DFT results

We ran r2SCAN+rVV10 on the reaction O-H* + Si(nPr)(OMe)3 → O-Si(OMe)3* + C3H8 (first ligand exchange) on α-cristobalite SiO2(101) with 4.9 single silanols per nm² (1.63 nm² cell) (remark: not checked against measurements) and found that its adsorption energy before reaction (negative if bound) is -1.16 eV, its reaction energy (from the separated reactants to the separated products) is -1.97 eV, its reaction energy (from the separated reactants to the separated products, at the best site found) is -2.12 eV, its reaction energy (from the separated reactants to the adsorbed products, before desorption) is -2.11 eV and its desorption energy of the gaseous product is 0.13 eV.

When the reaction GeH4(g) → GeH3* + H* (dissociative adsorption) at the two atoms of one dimer (bare Si and bare Si) on otherwise Br-covered Si(001)-2×1 (2.36 nm² cell) is calculated with r2SCAN+rVV10 (remark: not checked against measurements), the adsorption energy before reaction (negative if bound) is -0.61 eV and the reaction energy (from the separated reactants to the product) is -2.49 eV.